- TaN(001)/m-HfO2(001)/TaN(001) stack, Ta atom (bonded to 1 H at 1.91 Å, 5 N at 2.08 to 2.48 Å and 1 Ta at 2.84 Å; bonded to the added H; in the electrode's outer plane) at interstitial H (1.8 Å into the monoclinic HfO2(001) from the electrode's outer plane) in a stack: r2SCAN ΔSCF (remark: atoms' shifts narrowly missed their lab check; one small model of the interface; the stack has a lower, rebuilt form) Ta 4f core-level shift relative to the same atom in the defect-free structure -0.05 eV
- N2H4* → NH2NH* + H* on Ru(0001) with 1.3 1,5-cyclooctadiene molecules per nm² preadsorbed, 1.59 nm² cell, cod: 1,5-cyclooctadiene: r2SCAN+rVV10//rev-vdW-DF2 (remark: not checked against measurements) reaction energy at infinite separation of the adsorbed species -0.91 eV
- a-In-Ga-O (cation ratio In:Ga = 1:2), O atom (bonded to 2 In and 1 Ga; 3.58 Å from the defect) at interstitial H (charge -1; as a hydroxyl; nearest metals Ga at 2.4 Å, Ga at 2.6 Å, In at 2.6 Å, Ga at 2.7 Å and In at 3.0 Å): HSE06 on r2SCAN geometries (remark: such values missed their lab check; a learned potential made the glass; metals trap two of the electrons, and in HSE06 such forms are almost never as stable as charge +1) ¹⁷O quadrupolar coupling constant C_Q 2.69 MHz
- Pt adatom on bare InAs(110): HSE06+D3(BJ)//r2SCAN+rVV10 (remark: the same calculation in r2SCAN+rVV10 missed its lab check on metal adatoms; the adatom is metastable, as it's lower once it enters or rearranges the surface) energy change on adsorbing an isolated atom on the surface (negative if bound) -4.628 eV
- amorphous SiO2 with 4.1 OH/nm², band of the Si-O stretch of OH bonded to Si (the higher in wavenumber of 2 such; one mode per cell) at the reacting site before the step O-H* + O-HfI3* → (O)2HfI2* + HI (earlier: HfI4 binds at O-H and loses I as HI), 1.5 nm² cell: rev-vdW-DF2 (remark: such values missed their lab check in r2SCAN+rVV10; one small patch, and a learned potential made the glass) harmonic frequency ω 1026 cm^-1
- amorphous Ga2O3, O atom (bonded to 3 Ga; 2.49 Å from the defect) at an O vacancy (charge +2; the missing O was bonded to 3 Ga; nearest metals Ga at 1.9 Å, Ga at 2.4 Å, Ga at 2.7 Å, Ga at 3.0 Å and Ga at 3.2 Å): LAK on r2SCAN geometries (remark: such values missed their lab check; a learned potential made the glass) ¹⁷O quadrupolar coupling constant C_Q 6.40 MHz
- clean monoclinic ZrO2(-111), ordered monolayer of the amine C6H7N (R-NH2 → RNH2*, R = phenyl), 4.51 molecules per nm², 2 per cell: r2SCAN+rVV10 on rev-vdW-DF2 geometries (remark: not checked against measurements) average reaction energy per adsorbate (uncoated surface and gas as reference, negative = favourable) -1.32 eV
- rutile TiO2, palladium dopant on a titanium site, charge -2, spin 1, about D2h symmetry, nucleus: Ti with 6 O at 1.86 to 2.01 Å, 2.93 Å from the atom with the most spin, mean of 2 alike: PBEsol on HSE06 geometries (remark: hardly checked against measurements for such a metal; much of the isotropic part may be the PAW potential's error; the orbital term is left out, and may be large) A_iso(⁴⁷Ti) 0.53 MHz
- AlH(CH3)2I(ads) → AlH(CH3)I(ads) + CH3(ads) on Al/Cu-terminated θ CuAl2(101): harmonic transition-state theory on r2SCAN+rVV10//rev-vdW-DF2 (remark: the same calculation in rev-vdW-DF2 missed its lab check on barriers; a bond is so stretched that an adsorbate may be little more than its pieces; the surface itself rearranges; the barrier may be far too high, as the path may not begin at the reactant's lowest pose) log10 of the rate constant of the forward reaction in s⁻¹ at 200 °C 1.5, log10 of the rate constant of the forward reaction in s⁻¹ at 300 °C 3.3, log10 of the rate constant of the forward reaction in s⁻¹ at 400 °C 4.6
- antipolar orthorhombic (Pbca) ZrO2 with V on 3.12% of the cation sites and N on 1.56% of the anion sites, stress-free, one quasi-random Zr31VO63N cell: HSE06 on r2SCAN+rVV10 geometries (remark: not checked against measurements) calculated bandgap energy (counting any defect levels) 3.87 eV
- V_O–2H complex near the Al2O3/4H-SiC(0001) interface, 0.8 Å into the amorphous Al2O3 from interface 1, the Si face, (0001), of 4H-SiC against Al2O3: HSE06 (remark: one site in one model; one charge is only metastable; the passivant doesn't stay bonded at the defect; this method missed its lab check) thermodynamic transition level ε(+4/+2) relative to the 4H-SiC valence band maximum -0.04 eV, thermodynamic transition level ε(+3/+2) relative to the 4H-SiC valence band maximum -0.87 eV
- (11-20)-oriented 4H-SiC with an otherwise H-saturated surface, reaction Si2H6(g) → SiH3* + SiH3* (dissociative adsorption; SiH3 goes to the Si atom and SiH3 to the C atom) at two bonded surface atoms (bare Si and bare C), 1.07 nm² cell: r2SCAN+rVV10 zero-point energy correction to the adsorption energy before reaction 0.05 eV, ZPE correction to the reaction energy, separated reactants to product 0.15 eV
- Al_Se defect in a free-standing InSe monolayer: r2SCAN+rVV10 + SOC (remark: such values missed their lab check) acceptor level (0/-1) above Ev 1.38 eV, acceptor level (0/-1) below Ec 0.67 eV, ε(0/-1) − E_vac -4.86 eV
- bilayer of boron phosphide on WSSe (Se-W-S from the bottom) in AbA Cb stacking, sites lettered from the bottom, anions in capitals, strained to a common lattice: r2SCAN+rVV10 (remark: not checked against measurements) energy of the valence band top at K measured from the vacuum level above -5.371 eV, proportion of the valence-band-edge state localised in layer 1 from the bottom 15 %, proportion of the valence-band-edge state localised in layer 2 from the bottom 85 %, K-point conduction-band minimum (CBM) measured from the upper-surface vacuum level -4.269 eV, contribution of layer 1 from the bottom to the conduction band minimum 2 %, contribution of layer 2 from the bottom to the conduction band minimum 98 %
- sapphire (Al2O3), pair made of a lanthanum dopant on an aluminum site and a fluorine dopant on an oxygen site, charge -1, atom: F with 2 Al at 1.81 to 2.03 Å, 4 O at 2.17 to 2.29 Å and 1 La at 2.33 Å, part of the defect: HSE06 ΔSCF on r2SCAN geometries (remark: such values missed their lab check, which had only other elements) F 1s XPS chemical shift vs. F on the O site (q = +1) -3.88 eV
- short-circuited TiN(111)/Pca2_1-Hf0.5Zr0.5O2(001)/TiN(111) heterostructure with each electrode terminated by its Ti plane, 8 cation planes thick, ordered alloy, rock-salt TiN strained to fit the film, single domain, polarization counted from cubic fluorite, with Ge in place of all the outermost cations at its top interface, polarized away from the top interface: RPBE on r2SCAN+rVV10 geometries (remark: not checked against measurements; an interface reacted; the film became distorted at an interface; the reference film became distorted at an interface) top-contact Schottky barrier for electrons minus that of the stoichiometric contact 1.33 eV